DFT results

GeSc2Te4 [C2/m], for T = 300 K by r2SCAN+rVV10 -> single-grain lattice thermal conductivity κl (a axis, 100 nm grain) 0.88 W m-1 K-1, phonon thermal conductivity in the b direction inside one 100 nm grain 1.2 W m-1 K-1, κL along c in a single 100 nm grain 0.87 W m-1 K-1